First-principles data

crystal, space group, system, functional, remark, result
rock-salt ZnO(110), -, 6.0 Å film, DFT-r2SCAN, -, surface formation energy 1.69 J m⁻²
Zr3TiRh4, P4/mmm, "(110) surface, 11.0 Å film", TM, -, workfunction 4.03 eV
KGaPH, P3m1, -, DFT-HSE06, -, formation energy per atom -0.45 eV atom⁻¹
Pb5SnTe6(010), C2/m, 6.8 Å film, BEEF-vdW, doubtful: it includes the strain energy of another functional's geometry, surface formation energy 0.45 J m⁻²
SrPSe3, P21/c, "(110) surface, 9.2 Å film", vdW-DF3-opt1, doubtful: it includes the strain energy of another functional's geometry, surface formation energy 0.62 J m⁻²
Sc2Zn3Si, Fmmm, -, SG4, -, average DOS within approximately ±0.4 eV of the Fermi level 0.551 states/eV per atom
ErPd2In, Fm-3m, -, vdW-DF2, -, average DOS within approximately ±0.4 eV of the Fermi level 1.464 states/eV per atom; spin polarization near the Fermi level -66.09 %; maximum local spin moment 2.599 μB
Ba2Ir3O8, C2/m, "F substituting for O (site 2 of 3), 1 in 16", DFT-r2SCAN, -, length of lattice vector a 11.93 Å; lattice constant b 6.471 Å; lattice constant c 5.471 Å; avg. dopant–NN distance (2 neighbors) 2.124 Å; atomic volume change ΔΩ/Ω_0 0.724 %
Pt7Ni, Fm-3m, "neutral B interstitial, 32-atom cell, from the pure elements", DFT-HSE06, doubtful: it includes the strain energy of another functional's geometry, formation energy -1.61 eV
ZrTi2Sn2S10, C2/m, "nanosheet, 2 layers", rVV10, -, hole eff. mass (directional harmonic avg.) 0.381 m_e
Mg6S5Se, C2/m, -, DFT-HSE06, -, theoretical largest spacing between adjacent energy levels near the Fermi level 3.542 eV; theoretical highest occupied to lowest unoccupied eigenvalue gap 3.542 eV
Rb2MnI6(111), Fm-3m, 6.4 Å film, DFT-PBEsol, -, maximum local spin moment 3.189 μB
LaYNi4Sn2, P-6m2, "(11-20) surface, 8.7 Å film", DFT-HSE06, doubtful: it includes the strain energy of another functional's geometry, surface formation energy 1.35 J m⁻²
MgSc3Fe8, R3m, "neutral Mg-on-Sc antisite (next to 12 Fe, 1 Mg and 3 Sc), 36-atom cell, from the pure elements", MACE-MPA-0 (machine-learned potential), -, formation energy 1.13 eV
Lu5ScAl2N, I4mm, -, DFT-r2SCAN, -, bulk elastic modulus 75 GPa
Sc6ReO12, R-3, -, HSE12s, doubtful, theoretical largest spacing between adjacent energy levels near the Fermi level 1.870 eV
SrVO3, P21/m, "Bi_V, 1 in 6", MGGAC, -, total spin magnetic moment of the cell 4.009 μB; maximum local spin moment 0.962 μB
NiAs-type MgSe(10-10), P63/mmc, 10.0 Å film, DFT-PBEsol, -, electron affinity χ 4.02 eV
NbW, P4/nmm, -, DFT-PBEsol, -, average DOS within approximately ±0.2 eV of the Fermi level 0.588 states/eV per atom
Cd2OS, Cmc21, "neutral O vacancy, 32-atom cell, from the pure elements", PBEsol+D3(BJ), doubtful: it includes the strain energy of another functional's geometry, formation energy 3.19 eV
RbK2Bi, Fm-3m, -, DFT-r2SCAN, -, length of lattice vector a 8.688 Å
MoO2(111), Fm-3m, 8.5 Å film, r2SCAN+D3(BJ)-ATM, -, electron affinity χ 4.17 eV
HfNb2Si2(100), P4/mbm, 13.6 Å film, vdW-DF-C09, doubtful: it includes the strain energy of another functional's geometry, surface formation energy 3.08 J m⁻²
IrPtNi2Al4, Cm, "Pd_Ni (next to 8 Al, 4 Ir, 1 Ni and 1 Pt), 1 in 8", DFT-r2SCAN, -, substitution energy -0.36 eV